Crystal & Symmetry & Theory & Remark & Heat of formation [eV/atom] \\
\hline
Hg5SeTe4 & I-4 & LDA & doubtful: it includes the strain energy of another functional's geometry & -0.16 \\
tetragonal AgTaN2 & I-42d, #122 & PBEsol & doubtful & -0.46 \\